rocksalt lanthanum monotelluride, iodine atom occupying a tellurium lattice site (I_Te), 1 out of 16
functional: rSCAN
remark: doubtful: it includes the strain energy of another functional's geometry
substitutional energy: 1.2 eV

tetragonal SiS2 in I-42d, (110) surface, 13.3 Å film
functional: GGA-PBEsol
ionization potential: 6.7 eV

Pb4Te3Se in #221
functional: GGA-PBE
heat of formation: -0.4 eV per atom

Nb2CN in Pmmn, neutral C-on-N antisite, 32-atom cell, from the pure elements
functional: r²SCAN
remark: doubtful: it includes the strain energy of another functional's geometry
energy of formation: 0.9 eV

rocksalt hafnium(III) nitride in #225, vanadium atom occupying a hafnium lattice site, 1 out of 16
functional: LDA
length of lattice vector a: 4.447 Å
mean dopant–neighbour distance over the 6 closest atoms: 2.209 Å
relative change in volume per atom: -1.279 %

Cu5Al in C2/m
functional: EAM (force field)
arithmetic mean of the Voigt and Reuss shear moduli: 52.10 GPa
Young's modulus (Voigt–Reuss–Hill average): 139.5 GPa

copper (Cu) in #225, (001) surface plane, 7.2 Å thick film
functional: EAM (force field)
surface formation energy: 1.3 J m-2
measured: Cu (Fm-3m): mean surface energy = 1.67 J/m²

InSe, sheet
functional: PBE+D3(BJ)
electron affinity: 4.3 eV

GeSSe in #10
functional: PET-OMAD-S (machine-learned potential)
remark: doubtful: it includes the strain energy of another functional's geometry
heat of formation: -0.2 eV per atom

NbBaS3 in #194
functional: GGA-PBEsol
remark: doubtful: the average over energy may be far from the value at the Fermi level itself, and can even change the other way
near-Fermi-level density of states (DOS, window half-width ≈ 0.4 eV): 0.413 states/eV per atom

ZrPtSi2 in Pmc21
functional: GGA-PBE
near-Fermi-level density of states (DOS, window half-width ≈ 0.2 eV): 0.495 states/eV per atom

Y2Mg8CaBa in #156
functional: PET-MAD-S 1.6 (machine-learned potential)
arithmetic mean of the Voigt and Reuss shear moduli: 20.18 GPa
Young's modulus (Voigt–Reuss–Hill average): 49.56 GPa
maximum zone-centre vibrational frequency of the computational cell: 285.9 1/cm
mixing enthalpy with respect to P-6m2 CaMg4Y and P-6m2 BaMg4Y: 0.722 meV atom⁻¹